Computed values

Q: What does r2SCAN+rVV10 give for CF2 on the α-Al2O3(1-102) facet, hydroxylated with 4.1 terminal and 4.1 bridging OH per nm² (associative (non-dissociative) adsorption at 0.82 nm⁻²) (remark: at best metastable, as a reacted form is lower in r2SCAN+rVV10)?
A: The shortest bond from adsorbate C to surface Al is 2.14 Å, the shortest bond from adsorbate C to surface O is 1.51 Å, the shortest hydrogen bond (O-H···F, from the surface's H to the acceptor) is 2.17 Å and the largest change in C-F bond length on adsorption is 0.070 Å.

Q: What does rev-vdW-DF2 give for CH3 at Al-terminated TiAl(110) (γ phase) precovered by 7.3 Br per nm² (in-plane cell area 1.37 nm²) (remark: the surface itself rearranges; an adsorbed state may be short-lived; the layer has a lower arrangement that the search missed; may include a further rebuilding of the surface)?
A: The shortest bond from adsorbate C to surface Al is 1.99 Å and the C-H bond length within the adsorbate is 1.10 Å.

Task: estimate the rev-vdW-DF2 result for Ni(EtCp)2 adsorbed on Al-terminated Ni2Al3(10-11).
Answer: shortest bond from adsorbate C to surface Al 2.07 Å, longest C-C bond length within the adsorbate 1.55 Å and longest Ni-C bond length within the adsorbate 2.16 Å